Calculated properties

TbScTa2O8 (space group #3) by r²SCAN -> max. k_t² 6.6 %, maximum longitudinal piezoelectric stress coefficient 1.61 C/m2, largest transverse piezoelectric stress coefficient e31,f of a film clamped in plane 4.12 C/m2, hydrostatic piezoelectric coefficient dh 4.3 pC/N, minimum principal converse piezoelectric coefficient d with the field along the polar axis -7.5 pC/N, maximum thickness-shear electromechanical coupling coefficient k² 49.6 %
KNa2(IO3)3 (space group #158) by r²SCAN -> max. k_t² 33.9 %, maximum longitudinal piezoelectric strain coefficient 38.1 pC/N, maximum longitudinal piezoelectric stress coefficient 1.12 C/m2, largest transverse piezoelectric stress coefficient e31,f of a film clamped in plane 0.38 C/m2, maximum longitudinal piezoelectric voltage coefficient 356.5 mV m/N, largest ratio of the squared effective piezoelectric coefficient e31,f to the absolute permittivity 1.4 GPa
RbZn2Cl5 (space group #157) by r2SCAN+rVV10 -> max. k_t² 11.6 %, maximum longitudinal piezoelectric strain coefficient 17.1 pC/N, maximum longitudinal piezoelectric stress coefficient 0.37 C/m2, largest transverse piezoelectric stress coefficient e31,f of a film clamped in plane 0.13 C/m2, maximum longitudinal piezoelectric voltage coefficient 334.0 mV m/N, largest ratio of the squared effective piezoelectric coefficient e31,f to the absolute permittivity 0.2 GPa
BiGaO3 (space group #6) by r²SCAN -> max. k_t² 40.0 %, maximum longitudinal piezoelectric stress coefficient 7.29 C/m2, hydrostatic piezoelectric coefficient dh 22.9 pC/N, maximum thickness-shear electromechanical coupling coefficient k² 82.6 %
Li2WO4·H2O (space group #4) by r²SCAN -> max. k_t² 14.6 %, maximum longitudinal piezoelectric strain coefficient 15.8 pC/N, maximum longitudinal piezoelectric stress coefficient 0.58 C/m2, largest transverse piezoelectric stress coefficient e31,f of a film clamped in plane 0.35 C/m2, maximum longitudinal piezoelectric voltage coefficient 268.0 mV m/N, largest ratio of the squared effective piezoelectric coefficient e31,f to the absolute permittivity 2.7 GPa
Lu3CuSiS7 (space group P63) by r²SCAN -> max. k_t² 21.3 %, maximum longitudinal piezoelectric strain coefficient 48.7 pC/N, maximum longitudinal piezoelectric stress coefficient 1.58 C/m2, largest transverse piezoelectric stress coefficient e31,f of a film clamped in plane 1.55 C/m2, maximum longitudinal piezoelectric voltage coefficient 224.9 mV m/N, largest ratio of the squared effective piezoelectric coefficient e31,f to the absolute permittivity 14.3 GPa
NaLiZnBr4 (space group #33) by r2SCAN+rVV10 -> max. k_t² 11.3 %, maximum longitudinal piezoelectric stress coefficient 0.36 C/m2, largest transverse piezoelectric stress coefficient e31,f of a film clamped in plane 0.40 C/m2, largest ratio of the squared effective piezoelectric coefficient e31,f to the absolute permittivity 3.1 GPa, maximum thickness-shear electromechanical coupling coefficient k² 22.2 %
CaCO3 (space group #40) by r²SCAN -> max. k_t² 9.0 %, maximum longitudinal piezoelectric strain coefficient 13.7 pC/N, maximum longitudinal piezoelectric stress coefficient 0.95 C/m2, maximum longitudinal piezoelectric voltage coefficient 134.9 mV m/N, hydrostatic piezoelectric coefficient dh 8.4 pC/N, maximum shear piezoelectric coefficient 16.5 pC/N
KCaCoH6 (space group #216) by r²SCAN -> max. k_t² 8.5 %, maximum longitudinal piezoelectric strain coefficient 17.9 pC/N, maximum longitudinal piezoelectric stress coefficient 0.74 C/m2, largest transverse piezoelectric stress coefficient e31,f of a film clamped in plane 0.78 C/m2, maximum longitudinal piezoelectric voltage coefficient 172.1 mV m/N, largest ratio of the squared effective piezoelectric coefficient e31,f to the absolute permittivity 6.5 GPa
NaTaO2 (space group #160) by r²SCAN -> max. k_t² 0.5 %, maximum longitudinal piezoelectric strain coefficient 1.8 pC/N, maximum longitudinal piezoelectric stress coefficient 0.42 C/m2, largest transverse piezoelectric stress coefficient e31,f of a film clamped in plane 0.31 C/m2, maximum longitudinal piezoelectric voltage coefficient 19.6 mV m/N, largest ratio of the squared effective piezoelectric coefficient e31,f to the absolute permittivity 1.0 GPa
K2NbO3(OH) (space group #8) by r²SCAN -> max. k_t² 51.6 %, maximum longitudinal piezoelectric stress coefficient 7.28 C/m2, maximum thickness-shear electromechanical coupling coefficient k² 98.1 %
Cs2PbF4 (space group #41) by r²SCAN -> max. k_t² 3.4 %, maximum longitudinal piezoelectric strain coefficient 27.9 pC/N, maximum longitudinal piezoelectric stress coefficient 0.36 C/m2, largest transverse piezoelectric stress coefficient e31,f of a film clamped in plane 0.49 C/m2, maximum longitudinal piezoelectric voltage coefficient 238.2 mV m/N, largest ratio of the squared effective piezoelectric coefficient e31,f to the absolute permittivity 2.3 GPa